- carbon-doped Hf0.5Zr0.5O2, antipolar orthorhombic phase (Pbca), dopant concentration 12.5% of cation sites, fully relaxed, single Hf14Zr14C4O64 SQS: r²SCAN+rVV10 (remark: not checked against measurements) shortest lattice parameter of the pseudocubic cell 5.019 Å, intermediate edge length of the pseudocubic cell 5.099 Å, longest pseudocubic axis 5.242 Å
- gas-phase fragmentation reaction [RhH(CO)2]⁺ → [CO]⁺ + RhH(CO): ωB97M-V//ωB97X-D3(BJ) (remark: not checked against measurements) energy change on dissociation at 0 K 7.87 eV
- W (Im-3m), randomly placed P atoms on W sites, 6.0 per 100 lattice sites: DFT (PBEsol) closest P···P contact 3.04 Å, d_min(P–W) 2.47 Å, closest W···W contact 2.65 Å
- CHCCHCCHCHO adsorbed on Ru(0001): rev-vdW-DF2 (remark: this method missed its lab check) binding energy to the surface (negative if bound) -6.42 eV, formation energy w.r.t. CH4(g) + H2O(g) + H2(g) 5.22 eV